Simulation summary

PET-OMat-S (machine-learned potential) gives orthorhombic NiCo8Nb2Ta in Pmm2 an arithmetic mean of the Voigt and Reuss shear moduli of 112.4 GPa, a VRH-averaged elastic modulus E of 285.6 GPa and a Voigt-Reuss-Hill Poisson ratio ν_VRH of 0.271.
Experimentally, TiO2 (rutile, P42/mnm) has a mean surface energy of 2.2 J/m² (surface enthalpy). MACE-MPA-0 (machine-learned potential) predicts that the (001) facet of TiO2-II (9.9-Å-thick slab) has an E_surf of 0.77 J/m^2.